DFT results

Formula; Space group; Case; Method; Remark; Calculated direct band gap [eV]
ordered Ba2As0.5P0.5; No. 123; (1 0 1) facet, 8.8-Å-thick slab; HSE06; doubtful: the gap is so narrow that the bands may be crossed or inverted; 0.382
GaAl3P2As2; No. 156; -; HSE06; -; 2.148
RaSb2O6; P-31m; -; LDA; -; 3.038
ScSbSe2Te; Cm; sheet, 2 layers; rVV10; -; 0.264